According to r2SCAN+SOC, CaO3 in Aea2 has a r²SCAN energy gap with spin-orbit interaction of 3.01 eV.

According to r2SCAN+SOC, RaSrCaMoO6 in F-43m has a r²SCAN energy gap with spin-orbit interaction of 2.49 eV.

According to r2SCAN+SOC, Ca2LaPaN4 in P2/m has a r²SCAN energy gap with spin-orbit interaction of 1.29 eV.

At the r2SCAN+SOC level, K3NaAg2Sb2 in Pm shows a r²SCAN energy gap with spin-orbit interaction of 1.24 eV.

According to r2SCAN+SOC, Na8TiP4 in Fd-3m has a r²SCAN energy gap with spin-orbit interaction of 1.72 eV.

According to r2SCAN+SOC, C11H7BF9N3 in P2_1 has a r²SCAN energy gap with spin-orbit interaction of 4.15 eV.

At the r2SCAN+SOC level, Na2Bi5AuO11 in P4/mbm shows a r²SCAN energy gap with spin-orbit interaction of 1.14 eV.

According to r2SCAN+SOC, LaSe2F in Pm has a r²SCAN energy gap with spin-orbit interaction of 0.74 eV.